When polar orthorhombic (Pca21) Hf0.75Zr0.25O2 with Ti on 3.12% of the cation sites (stress-free, one quasi-random Hf23Zr8TiO64 cell) is calculated with r2SCAN+rVV10, the effective coordination number (ECN) of Ti is 6.1, the mean interatomic distance from Ti to its bonded neighbors is 2.027 angstrom, the effective coordination number (ECN) of Hf is 6.8, the mean interatomic distance from Hf to its bonded neighbors is 2.131 angstrom, the effective coordination number (ECN) of Zr is 6.8 and the mean interatomic distance from Zr to its bonded neighbors is 2.143 angstrom.
We ran r2SCAN+rVV10 on a perovskite BaTiO3 supercell of 8 formula units with 1 Ti replaced by Mg and another 1 by W (lowest arrangement found, stress-free, space group Cm) (remark: not checked against measurements) and found that its ECN of Ti is 5.1, its maximum Ti displacement from the ideal position is 0.19 angstrom, its ⟨W–X⟩ bond length is 1.924 angstrom, its minimum first-shell bond length R_min of W is 1.885 angstrom, its ECN of W is 5.9 and its maximum W displacement from the ideal position is 0.07 angstrom.
We ran r2SCAN+rVV10 on Pca21-phase Hf0.5Zr0.5O2 doped with 6.25% Al and 3.12% Ti (cation-site basis) and containing 1.56% compensating O vacancies (O-site basis) (stress-free, one quasi-random Zr15Hf14Al2TiO63 cell) and found that its effective coordination number (ECN) of Ti is 5.5, its mean interatomic distance from Ti to its bonded neighbors is 1.949 angstrom, its effective coordination number (ECN) of O is 3.2 and its mean interatomic distance from O to its bonded neighbors is 2.105 angstrom.
When a (001) BaTiO3/BaSnO3 perovskite SL (2 and 2 cation planes in turn, stress-free, space group Amm2) is calculated with r2SCAN+rVV10 (remark: not checked against measurements), the ECN of Ti is 4.7, the maximum Ti displacement from the ideal position is 0.21 angstrom, the ⟨Sn–X⟩ bond length is 2.055 angstrom, the minimum first-shell bond length R_min of Sn is 2.045 angstrom, the ECN of Sn is 6 and the maximum Sn displacement from the ideal position is 0.07 angstrom.